{"formula": "ordered Mg₀.₄Cd₀.₂Zn₀.₄Se", "sg": "Imm2", "xc": "MACE-MPA-0 (machine-learned potential)", "ΔE_f [eV atom⁻¹]": -0.91}
{"formula": "Ta2CSi", "sg": "R-3m", "xc": "optB86b-vdW", "remark": "doubtful: it includes the strain energy of another functional's geometry", "ΔE_f [eV atom⁻¹]": -0.39}
{"formula": "SnGeSbGaTe₅", "sg": "P3m1", "xc": "r2SCAN+rVV10", "remark": "doubtful: it includes the strain energy of another functional's geometry", "ΔE_f [eV atom⁻¹]": -0.13}
{"formula": "Hf2Ru2AsP", "sg": "P-6", "xc": "PBE", "remark": "doubtful: it includes the strain energy of another functional's geometry", "ΔE_f [eV atom⁻¹]": -0.84}
{"formula": "V₃PtZn₈", "sg": "P4/mmm", "xc": "PBE", "remark": "not the ground state; doubtful", "ΔE_f [eV atom⁻¹]": -0.10}
{"formula": "In6P5As", "sg": "P3m1", "xc": "SevenNet-0 (machine-learned potential)", "ΔE_f [eV atom⁻¹]": -0.21}
{"formula": "BaInO₂I", "sg": "Cmcm", "xc": "PBE+D4", "ΔE_f [eV atom⁻¹]": -1.94}
{"formula": "TiSnTe₄", "sg": "P3m1", "xc": "rVV10", "ΔE_f [eV atom⁻¹]": -0.31}
{"formula": "ditantalum pentoxide", "sg": "C2/m", "xc": "PBE", "ΔE_f [eV atom⁻¹]": -2.75, "measured": "Ta2O5 (phase not stated): formation enthalpy -489 kcal/mol (298 K)"}
{"formula": "cadmium niobate", "sg": "Fd3̄m", "xc": "PBE", "remark": "doubtful: it includes the strain energy of another functional's geometry", "ΔE_f [eV atom⁻¹]": -2.12}
{"formula": "In₂GeSiO₇", "sg": "Cm", "xc": "PBE", "remark": "doubtful: it includes the strain energy of another functional's geometry", "ΔE_f [eV atom⁻¹]": -1.87}
{"formula": "rock-salt ScSe", "sg": "Fm-3m", "xc": "r2SCAN", "ΔE_f [eV atom⁻¹]": -1.81}
{"formula": "ordered Ta₀.₇₅Nb₀.₂₅Co₂", "sg": "R3m", "xc": "PBEsol", "remark": "doubtful: it includes the strain energy of another functional's geometry", "ΔE_f [eV atom⁻¹]": -0.24}
{"formula": "Sr₂Mn₂O₅", "sg": "Pbam", "xc": "PBE+U", "ΔE_f [eV atom⁻¹]": -2.58}
{"formula": "NbW", "sg": "R-3m", "xc": "PBE", "ΔE_f [eV atom⁻¹]": 0.41}
{"formula": "Ga3AlNSb3", "sg": "P3m1", "xc": "SevenNet-l3i5 (machine-learned potential)", "ΔE_f [eV atom⁻¹]": 0.08}